α-AlF<sub>3</sub>(01-12) at its fivefold-coordinated site, reaction Al(HCOO)* + 2 F* → Al vacancy + AlF2(HCOO)(g) at a top Al atom (originally bonded to 5 F), lateral cell area of 1.92 nm²
functional: r²SCAN+rVV10
remark: not checked against measurements
desorption energy (E<sub>des</sub>) of the etch product: 6.46 eV

fluorinated α-phase Al<sub>2</sub>O<sub>3</sub>(0001) with 15.3 F per square nanometre, reaction Al(hfac)2* + F* → Al vacancy + AlF(hfac)2(g) at a top Al atom (originally bonded to 3 O and 3 F), lateral cell area of 1.37 nm²
functional: ωB97M-V//r²SCAN+rVV10
remark: not checked against measurements
desorption energy (E<sub>des</sub>) of the etch product: 1.91 eV

(100) ScF<sub>3</sub> at the fivefold site, reaction Sc(HCOO)3* → Sc vacancy + Sc(HCOO)3(g) at a top Sc atom (originally bonded to 5 F), lateral cell area of 1.62 nm²
functional: rev-vdW-DF2//r²SCAN+rVV10
remark: not checked against measurements; a state may be metastable; the vacancy's form may be peculiar to r2SCAN+rVV10
desorption energy (E<sub>des</sub>) of the etch product: 5.24 eV

NiCl2(10-14), reaction Ni(tfac)* + Cl* → Ni vacancy + NiCl(tfac)(g) (tfac = trifluoroacetylacetonate) at a top Ni atom (originally bonded to 5 Cl), 1.44 nm² cell
functional: r²SCAN+rVV10
remark: not checked against measurements
desorption energy (E<sub>des</sub>) of the etch product: 2.97 eV

bare bixbyite In2O3(111), reaction InCl3(CH3CN)2* + 3 H* (on O) → In vacancy holding 3 H + InCl3(CH3CN)2(g) at a top In atom (originally bonded to 5 O), 1.78 nm² cell
functional: HSE06-D3(BJ)//r²SCAN+rVV10
remark: not checked against measurements; a state may be metastable
desorption energy (E<sub>des</sub>) of the etch product: 3.45 eV

AlOF (amorphous), reaction Al(acac)3* → Al vacancy + Al(acac)3(g) at a top Al atom (originally bonded to 4 F and 2 O), 1.39 nm² supercell with the surface rebuilt
functional: r²SCAN+rVV10
remark: not checked against measurements; a state may be metastable; crowded by its periodic images; one site of one small amorphous model
desorption energy (E<sub>des</sub>) of the etch product: 3.24 eV

clean wurtzite ZnO(10-10) surface, reaction Zn(CF3COO)2* + 2 H* (on O) → Zn vacancy holding 2 H + Zn(CF3COO)2(g) at a top Zn atom (originally bonded to 3 O), lateral cell area of 1.34 nm²
functional: r²SCAN+rVV10
remark: not checked against measurements; a state may be metastable
desorption energy (E<sub>des</sub>) of the etch product: 4.30 eV

LaF<sub>3</sub>(0001) surface, reaction La(dmae)* + 2 F* → La vacancy + LaF2(dmae)(g) (dmae = 2-dimethylaminoethoxide) at a top La atom (originally bonded to 9 F), lateral cell area of 1.33 nm²
functional: rev-vdW-DF2//r²SCAN+rVV10
remark: not checked against measurements
desorption energy (E<sub>des</sub>) of the etch product: 5.52 eV